Computed values

Q: What does spin-polarised G0W0@r2SCAN (with r2SCAN+U's spin-orbit coupling added) give for Sr$_2$FeTaO$_6$ [P2$_1$/c]?
A: The CBM spin splitting (G0W0+SOC, r²SCAN starting point) is 0.00 eV, the spin–orbit-corrected G₀W₀(r²SCAN) bandgap is 3.18 eV and the energy of the lowest unoccupied d level above the conduction band minimum (G0W0 on r2SCAN, with SOC) is 0.00 eV.